P_Ni substitution at the Σ3 (111)[11̄0] STGB in CsCl-type NiAl, areal solute density 1.76 atoms/nm² by r²SCAN → min. P-Ni interatomic distance, d_min 2.13 Å, min. P-Al interatomic distance, d_min 2.52 Å, Bader charge on the phosphorus solute -1.84 e, expansion normal to the boundary relative to the clean boundary 0.04 Å
substitutional P (Ni site) at the (101) twin boundary of NiSi in the MnP structure, areal solute density 1.98 atoms/nm² by r²SCAN (remark: a lower structure may exist) → min. P-Ni interatomic distance, d_min 2.21 Å, min. P-Si interatomic distance, d_min 2.34 Å, Bader charge on the phosphorus solute -0.82 e, expansion normal to the boundary relative to the clean boundary 0.05 Å